DFT results

PBEsol + Boltzmann transport with a constant mean free path gives orthorhombic Ge2Pt3 (Cmcm, #63) (r2SCAN cell and atomic positions, with b > c > a) (remark: the same calculation in r2SCAN missed its lab check; a component's sign depends on the scattering that is assumed) an ordinary RH (B ∥ a, B → 0, 295 K) of 0.662 ×10⁻¹⁰ m³/C, a normal Hall coefficient at 295 K (low field along b, negative for n-type conduction) of -0.346 ×10⁻¹⁰ m³/C, a low-field ordinary Hall coefficient RH at 295 K for B ∥ c of -1.15 ×10⁻¹⁰ m³/C and an ordinary Hall effect (OHE) coefficient averaged over orientations at 295 K (weak field, negative for electrons) of -0.279 ×10⁻¹⁰ m³/C.
r²SCAN+SOC + Boltzmann transport with a constant mean free path predicts that ZrSiTe (P4/nmm) (r2SCAN structure) (remark: the same calculation in r2SCAN missed its lab check; without dispersion, so weakly bound layers or chains may lie too far apart; so anisotropic that a polycrystal's value can lie far from the mean) has an ordinary RH (B ∥ a, B → 0, 295 K) of -14.6 ×10⁻¹⁰ m³/C, a low-field ordinary Hall coefficient RH at 295 K for B ∥ c of 1.19 ×10⁻¹⁰ m³/C and an ordinary Hall effect (OHE) coefficient averaged over orientations at 295 K (weak field, negative for electrons) of -9.34 ×10⁻¹⁰ m³/C.
HSE06 + Boltzmann transport with a constant mean free path gives tetragonal BaMg2Sn2 (P4/nmm, #129) (r²SCAN geometry) (remark: the same calculation in r2SCAN missed its lab check; a component's sign depends on the scattering that is assumed; may not be converged; so anisotropic that a polycrystal's value can lie far from the mean) an ordinary RH (B ∥ a, B → 0, 295 K) of 5.71 ×10⁻¹⁰ m³/C, a low-field ordinary Hall coefficient RH at 295 K for B ∥ c of 4.12 ×10⁻¹⁰ m³/C and an ordinary Hall effect (OHE) coefficient averaged over orientations at 295 K (weak field, negative for electrons) of 5.18 ×10⁻¹⁰ m³/C.
r²SCAN+SOC + Boltzmann transport with a constant mean free path gives orthorhombic AsNiTa (Pnma, #62) (structure optimized with r2SCAN, axes chosen so that c > a > b) (remark: the same calculation in r2SCAN missed its lab check; a component's sign depends on the scattering that is assumed) an ordinary RH (B ∥ a, B → 0, 295 K) of 52.3 ×10⁻¹⁰ m³/C, a normal Hall coefficient at 295 K (low field along b, negative for n-type conduction) of 88.2 ×10⁻¹⁰ m³/C, a low-field ordinary Hall coefficient RH at 295 K for B ∥ c of -12.8 ×10⁻¹⁰ m³/C and an ordinary Hall effect (OHE) coefficient averaged over orientations at 295 K (weak field, negative for electrons) of 42.5 ×10⁻¹⁰ m³/C.